PdSnZr (space group Pnma) by PBEsol => density of states within about 0.4 eV of the Fermi level 0.675 states/eV per atom
copper germanate, Cr dopant on a Cu site (CrCu) in a sheet, sublattice concentration 1/6 by HSE06 (remark: doubtful: differences from other cells or methods may come from unequal k-meshes, smearings or other settings) => largest spin moment on one atom 3.058 μB
CoGeMn (space group P63/mmc), Ir dopant on a Ge site (IrGe), sublattice concentration 1/12 by PBEsol => density of states within about 0.4 eV of the Fermi level 0.876 states/eV per atom, spin polarisation near the Fermi level 0.56 %, net spin moment of the cell 30.16 μB, largest spin moment on one atom 2.594 μB
PdSiZr (space group Pnma), Cu dopant on a Pd site (CuPd), 25% Cu substitution by HSE06 => calculated gap between filled and empty levels 0.000 eV
Ru2Ni3PtAl6 (space group P4/mmm) by WC => density of states within about 0.4 eV of the Fermi level 0.397 states/eV per atom
AuPdZr4 (space group P4/mmm) by PET-OMat-S (machine-learned potential) => volume 20.7 Å³ per atom
Cd3Hg2Se5 (space group Cm), Mg dopant on a Cd site (MgCd) (site 2 of 2), sublattice concentration 1/9 by SCAN+rVV10 => calculated widest gap near the Fermi level 0.261 eV, calculated gap between filled and empty levels 0.261 eV
BiMg2P3Sr4 (space group Cm) by LDA (remark: doubtful: it includes the strain energy of another functional's geometry) => formation energy -1.05 eV per atom